First-principles data

Task: estimate the N12 result for Si substituting for Sb (3-fold site) in BaSb3 (space group C2/m) (1 in 24) (remark: doubtful: it includes the strain energy of another functional's geometry).
Answer: substitution energy E_sub 0.71 eV

Q: What does HSEsol give for the (010) surface of CsAsH (space group C2/m) (14.1 Å film)?
A: The electron affinity is 2.12 eV.

Task: estimate the DFT (r2SCAN) result for Si substituting for Ge (site 2 of 3) in Sr2Pd3InGe4 (space group C222) (1 in 12).
Answer: substitution energy E_sub -0.06 eV

Task: estimate the DFT (LDA) result for Zr4NiBi2 (space group I4/mcm, tetragonal).
Answer: average DOS within approximately ±0.4 eV of the Fermi level 1.035 states/eV per atom

Task: estimate the DFT (r2SCAN) result for a Cu dopant on a Pt site (site 1 of 2) in Ba6Pt2PdAu (space group R3, rhombohedral) (site fraction 1/6).
Answer: lattice parameter a 7.935 Å, cell length c 22.44 Å, average bond length at the dopant site (6 nearest neighbors) 3.291 Å and relative variation of the volume per atom 0.744 %

Q: What does mBEEF give for ordered Ta2Se0.75S0.25 (space group I4mm, tetragonal) (remark: doubtful: it includes the strain energy of another functional's geometry)?
A: The enthalpy of mixing ΔH_mix from the P4/nmm end members Ta2Se and Ta2S is -2.213 meV atom⁻¹.

Task: estimate the hybrid DFT (HSE06) result for YGa5Al (space group P4/mmm, tetragonal).
Answer: average DOS within approximately ±0.4 eV of the Fermi level 0.330 states/eV per atom

Q: What does BEEF-vdW give for Mo2WMn6Si3 (space group C2/m)?
A: The ΔEf is -0.24 eV per atom.

Q: What does HSEsol give for the (100) surface of SiGe (space group Pnnm) (11.1 Å film, hydrogen-capped)?
A: The electron affinity is 3.39 eV.

Q: What does vdW-DF-cx give for the (10-10) surface of Co3Ni (space group P63/mmc, hexagonal) (8.5 Å slab)?
A: The computed Eg is 0.00 eV.

Task: estimate the r2SCAN+SOC result for an As dopant on a Si site in half-Heusler LiAlSi (site fraction 1/16).
Answer: substitution energy E_sub -0.44 eV

Q: What does DFT (PBEsol) give for a neutral Ge vacancy (next to 4 Nb, 1 Sc and 4 Y) in YScNb2Ge2 (space group P4mm) (24-atom cell, from the pure elements)?
A: The formation energy E_f is 3.75 eV.

Task: estimate the PET-OMat-S+D3(BJ) (machine-learned potential) result for Bi2CN17 (space group P1) (close pair).
Answer: pair interaction energy (negative = attractive) -1.170 eV

Q: What does MACE-MPA-0 (machine-learned potential) give for W3Mo4 (space group C2/m, monoclinic)?
A: The lowest q = 0 optical phonon frequency ν_opt (minus sign if imaginary) is 100.4 1/cm.

Q: What does hybrid DFT (HSE06) give for the (110) surface of TiMoSi4 (space group C2/m, monoclinic) (10.1 Å slab) (remark: doubtful: it includes the strain energy of another functional's geometry)?
A: The surface energy σ is 1.55 J/m².

Task: estimate the DFT (PBEsol) result for the (110) surface of TiAuAl (space group I4mm) (4.1 Å film).
Answer: vacuum work function 4.49 eV

Task: estimate the rVV10 result for a Te dopant on an I site in ordered BiSeCl0.5I0.5 (space group P3m1, trigonal) (site fraction 1/4) (remark: doubtful: the moment doesn't fit the electron count, so bands are partly filled on this k-mesh).
Answer: net μ_spin per cell 0.794 μ_B and maximum site-projected spin moment 0.225 μ_B

Q: What does DFT (r2SCAN) give for a neutral Se vacancy in ordered Cd0.25Zn0.75S0.75Se0.25 (space group P3m1, trigonal) (cell size N_atoms = 32)?
A: The computed widest gap in the density of states around EF is 1.848 eV and the computed HOMO-LUMO energy gap ΔEHL is 1.848 eV.

Task: estimate the hybrid DFT (HSE06) result for Ni5AgIn9 (space group P31m).
Answer: ΔEf -0.21 eV per atom

Q: What does DFT (r2SCAN) give for a C dopant on a N site (site 6 of 8) in Ga2AlB5N8 (space group R3m, rhombohedral) (C doping level: 3.12%) (remark: doubtful: the moment doesn't fit the electron count, so bands are partly filled on this k-mesh)?
A: The net μ_spin per cell is 0.836 μ_B and the maximum site-projected spin moment is 0.238 μ_B.

Q: What does PBE0-1/3 give for ordered In0.75Ga0.25Se0.75S0.25 (space group Cm, monoclinic)?
A: The computed Eg is 2.12 eV.

Task: estimate the HISS result for the (110) surface of Ti4Nb3 (space group I4/mmm, tetragonal) (6.9 Å slab).
Answer: average DOS within approximately ±0.2 eV of the Fermi level 1.088 states/eV per atom

Q: What does r2SCAN+rVV10 give for RuTlOCl4 (space group C2/m)?
A: The mean interlayer distance is 5.661 Å.

Task: estimate the hybrid DFT (HSE06) result for the (010) surface of Al3B2P4As (space group Cm) (7.1 Å film).
Answer: surface energy σ 0.89 J/m²